Crystal & Space group & Functional & Result \\
\hline
V$_4$ZnGeN$_2$ & P-6m2, #187 & r2SCAN & orbital-resolved DOS at E$_F$ for V 3d (eV⁻¹ per V atom) 0.79; orbital-resolved DOS at E$_F$ for Zn 3d (eV⁻¹ per Zn atom) 0.013; orbital-resolved DOS at E$_F$ for Ge 4s (eV⁻¹ per Ge atom) 0.016; orbital-resolved DOS at E$_F$ for Ge 4p (eV⁻¹ per Ge atom) 0.13; orbital-resolved DOS at E$_F$ for N 2p (eV⁻¹ per N atom) 0.060 \\
La$_2$RhAg & R-3m, #166 & r2SCAN & orbital-resolved DOS at E$_F$ for La 5d (eV⁻¹ per La atom) 0.46; orbital-resolved DOS at E$_F$ for La 4f (eV⁻¹ per La atom) 0.045; orbital-resolved DOS at E$_F$ for Rh 4d (eV⁻¹ per Rh atom) 0.066; orbital-resolved DOS at E$_F$ for Ag 4d (eV⁻¹ per Ag atom) 0.016 \\
palladium gold telluride (Pd4AuTe) & No. 65 & r2SCAN & orbital-resolved DOS at E$_F$ for Pd 4d (eV⁻¹ per Pd atom) 0.37; orbital-resolved DOS at E$_F$ for Au 5d (eV⁻¹ per Au atom) 0.17; orbital-resolved DOS at E$_F$ for Te 5s (eV⁻¹ per Te atom) 0.068; orbital-resolved DOS at E$_F$ for Te 5p (eV⁻¹ per Te atom) 0.49 \\
Mg$_2$Rh$_5$SnP$_2$ & P4/mbm, #127 & r2SCAN & orbital-resolved DOS at E$_F$ for Rh 4d (eV⁻¹ per Rh atom) 0.41; orbital-resolved DOS at E$_F$ for Sn 5s (eV⁻¹ per Sn atom) 0.038; orbital-resolved DOS at E$_F$ for Sn 5p (eV⁻¹ per Sn atom) 0.25; orbital-resolved DOS at E$_F$ for P 3p (eV⁻¹ per P atom) 0.23 \\
ZrNiRhAu & Pmmm, #47 & r2SCAN & orbital-resolved DOS at E$_F$ for Zr 4d (eV⁻¹ per Zr atom) 0.17; orbital-resolved DOS at E$_F$ for Ni 3d (eV⁻¹ per Ni atom) 0.15; orbital-resolved DOS at E$_F$ for Rh 4d (eV⁻¹ per Rh atom) 0.042; orbital-resolved DOS at E$_F$ for Au 5d (eV⁻¹ per Au atom) 0.026 \\
Ba2Au7Sn & P-4m2 & r2SCAN & orbital-resolved DOS at E$_F$ for Ba 5d (eV⁻¹ per Ba atom) 0.38; orbital-resolved DOS at E$_F$ for Au 5d (eV⁻¹ per Au atom) 0.090; orbital-resolved DOS at E$_F$ for Sn 5s (eV⁻¹ per Sn atom) 0.039; orbital-resolved DOS at E$_F$ for Sn 5p (eV⁻¹ per Sn atom) 1.01 \\
Ba$_2$NiPd$_3$Sb$_4$ & P-4m2, #115 & r2SCAN & orbital-resolved DOS at E$_F$ for Ba 5d (eV⁻¹ per Ba atom) 0.46; orbital-resolved DOS at E$_F$ for Ni 3d (eV⁻¹ per Ni atom) 1.05; orbital-resolved DOS at E$_F$ for Pd 4d (eV⁻¹ per Pd atom) 0.29; orbital-resolved DOS at E$_F$ for Sb 5s (eV⁻¹ per Sb atom) 0.046; orbital-resolved DOS at E$_F$ for Sb 5p (eV⁻¹ per Sb atom) 0.52 \\
BiMgNi2O6 & R3 & r2SCAN+U & orbital-resolved DOS at E$_F$ for Bi 6s (eV⁻¹ per Bi atom) 0.002; orbital-resolved DOS at E$_F$ for Bi 6p (eV⁻¹ per Bi atom) 0.009; orbital-resolved DOS at E$_F$ for Ni 3d (eV⁻¹ per Ni atom) 0.27; orbital-resolved DOS at E$_F$ for O 2p (eV⁻¹ per O atom) 0.22 \\